DFT results

## PdZrSb [Pnma], (210)-oriented surface
r²SCAN results
vacuum work function: 4.16 eV